tetragonal LiBaAgHfS4 in P-42c; optB88-vdW (remark: doubtful: it includes the strain energy of another functional's geometry); formation energy from the elements -1.71 eV per atom
tetragonal KLaBr4 in P4/mmm; r2SCAN; formation energy from the elements -2.29 eV per atom
tetragonal Ni2CoAl3 in P4/mmm; r2SCAN; formation energy from the elements -0.64 eV per atom
LaOs2Ga2C in P4/mmm; PBEsol; formation energy from the elements -0.30 eV per atom
CoPd4In in Cmmm; PET-OMat-S (machine-learned potential); formation energy from the elements -0.18 eV per atom
orthorhombic GeBi2S2Te2 in Pmm2; LDA (remark: doubtful: it includes the strain energy of another functional's geometry); formation energy from the elements -0.14 eV per atom
hexagonal ZrNi2In3 in P6/mmm; LDA (remark: doubtful: it includes the strain energy of another functional's geometry); formation energy from the elements -0.06 eV per atom
tetragonal YO2 in P42/mnm; BLYP; formation energy from the elements -2.72 eV per atom
tetragonal Sr4Ga2C in I41/amd; PBEsol; formation energy from the elements 0.08 eV per atom
monoclinic HgAlGaSe2Te2 in C2; MACE-MPA-0+D3(BJ) (machine-learned potential); formation energy from the elements -0.44 eV per atom
monoclinic Ti4Mo3 in Cm; r2SCAN; formation energy from the elements -0.09 eV per atom
LaCuS3 in R-3c; HSE06 (remark: doubtful: it includes the strain energy of another functional's geometry); formation energy from the elements -1.09 eV per atom
tetragonal Ti4NiAg in P4/mmm; PBEsol; formation energy from the elements -0.20 eV per atom
FeNi8Ag2 in C2/m; PBEsol; formation energy from the elements 0.11 eV per atom
cubic PtLi7 in Fm-3m; r2SCAN; formation energy from the elements -0.17 eV per atom
orthorhombic ordered Zn0.5Mg0.5Se in Pmc21; OFR2 (remark: doubtful: it includes the strain energy of another functional's geometry); formation energy from the elements -1.02 eV per atom
tetragonal CaHfPb2O6 in P4mm; PBEsol; formation energy from the elements -2.16 eV per atom
TiAu3 in Pm-3m; MACE-MPA-0 (machine-learned potential); formation energy from the elements -0.12 eV per atom
tetragonal Ru3IrNiAl5 in P4mm; SevenNet-l3i5 (machine-learned potential); formation energy from the elements -0.76 eV per atom
trigonal TaMo3S2Se4Te2 in P3m1; rev-vdW-DF2; formation energy from the elements -0.62 eV per atom
tetragonal AgInMnTe2 in I-4m2; r2SCAN (remark: doubtful: it includes the strain energy of another functional's geometry); formation energy from the elements -0.29 eV per atom
orthorhombic La2LiAuIn4 in Amm2; r²SCAN+SOC (remark: doubtful: it includes the strain energy of another functional's geometry); formation energy from the elements -0.61 eV per atom
cubic V3Cr5 in Im-3m; PBEsol; formation energy from the elements -0.08 eV per atom
monoclinic La5ScSb6 in C2/m; TM (remark: doubtful: it includes the strain energy of another functional's geometry); formation energy from the elements -1.21 eV per atom
cubic NbNi5 in F-43m; rev-vdW-DF2 (remark: doubtful: it includes the strain energy of another functional's geometry); formation energy from the elements -0.22 eV per atom
monoclinic La2RhPdB2N2 in C2; r2SCAN; formation energy from the elements -1.20 eV per atom
BaBi2PdO5 in P4/mbm; r2SCAN; formation energy from the elements -1.53 eV per atom
tetragonal La2Mn3ZnSn4 in P-4m2; SevenNet-l3i5 (machine-learned potential) (remark: not the ground state); formation energy from the elements -0.29 eV per atom
In4Bi in C2/m; BLYP (remark: doubtful: it includes the strain energy of another functional's geometry); formation energy from the elements 0.14 eV per atom
orthorhombic ordered Mg0.25Cd0.75S0.75Se0.25 in Fmm2; PBEsol; formation energy from the elements -0.73 eV per atom
Ga4AlAs3Sb2 in Imm2; rSCAN (remark: doubtful: it includes the strain energy of another functional's geometry); formation energy from the elements -0.37 eV per atom
rhombohedral Li3AgF6 in R3; r2SCAN (remark: doubtful: a missing or small moment may come from starting with too little spin, or none); formation energy from the elements -2.33 eV per atom